DFT results

## PtZrS4 (No. 164), V_S[0] defect, at the S-rich extreme
r2SCAN+rVV10 results
formation enthalpy: 2.33 eV

## KLaBe4N4 (No. 140), V_N[0] defect, at the N-rich extreme
r2SCAN meta-GGA results
formation enthalpy: 4.56 eV